DFT results

Compound & Space group & Case & Theory & Remark & Result & measured \\
\hline
TiPtSe2Te2 & P3m1 & - & PBE+D3(BJ) & - & enthalpy of formation -0.60 eV atom⁻¹ & - \\
monoclinic PtNiGeSi & P2$_{1}$/m & - & PBEsol & without LO-TO splitting & highest optical phonon frequency at Γ 372 1/cm & - \\
Au3In & Pmmn & (100) surface, 7.1 Å film & PBEsol & - & work function Φ 4.87 eV & - \\
zinc-blende magnesium telluride & - & (1 1 0) surface, 11.5 Å thin film & r2SCAN & - & calculated E$_{g}$ 2.91 eV & bulk MgTe (zincblende, F-43m): band gap = 3.4 eV (direct, low temperature) \\
rhombohedral Al$_{5}$PAs$_{3}$Sb & R3m & - & LDA & - & c$_{33}$ 142.7 GPa; c$_{44}$ 33.59 GPa & - \\
MgSeO4 & Cmcm & Nb substituting for Se, 1 in 6 & AM05 & - & net spin magnetic moment per cell 1 μB; highest spin moment of any atom 0.283 μB & - \\
rhombohedral ordered Sr$_{0.75}$Ca$_{0.25}$Si$_{2}$ & R32 & point defect Va$_\text{Si}^{×}$ (site 2 of 2), 24-atom supercell, elemental reference states & PET-OMat-S (machine-learned potential) & - & formation enthalpy 0.69 eV & - \\
chalcopyrite copper aluminum diselenide & I-42d & (1 1 0) surface, 7.9 Å thin film & PET-OMat-S (machine-learned potential) & - & surface energy 0.36 J/m^2 & - \\